First-principles data

| Compound | Space group | Case | Theory | Result |
|---|---|---|---|---|
| Ga5InPt3 | No. 44 | - | r²SCAN | theoretical density 10.63 g cm⁻³; formation energy with respect to competing phases 24 meV/atom; crystal binding energy relative to isolated atoms 4.34 eV/atom; DOS at the Fermi level 0.35 per eV per atom |
| Na2O2Sr | No. 164 | - | HSE06 | calculated band gap 4.34 eV |
| LiMgNb6O11Sc | No. 156 | - | r²SCAN | total magnetic moment per atom 0.00 μB/atom |
| K4Nb4B7AsO24 | P1 | - | r²SCAN | average volume per atom 13.7 Å³/atom |
| CaMgSe2 | No. 166 | - | r2SCAN+rVV10 | shear modulus G 39 GPa; modulus of elasticity 96 GPa |
| Si6TaW2 | No. 21 | - | r2SCAN+rVV10 | enthalpy of formation -0.33 eV/atom |
| C16Ca4Mg3O48OsZn8 | No. 148 | spin-paired calculation | r²SCAN | average volume per atom 10.0 Å³/atom |
| N2RbV | No. 122 | - | HSE06 | calculated band gap 1.43 eV |
| AsCu3Pd | No. 11 | - | r²SCAN | enthalpy of formation -0.09 eV/atom |
| BiO3Y | No. 161 | neutral O-site vacancy (V(O)), O-rich conditions | r²SCAN | formation enthalpy 4.66 eV |
| (101)-oriented O7Re2 surface | No. 11 | - | r²SCAN | valence band maximum below the vacuum level 9.04 eV |
| CrMg2N4Zn | No. 121 | - | r2SCAN+rVV10 | total magnetic moment per atom 0.00 μB/atom |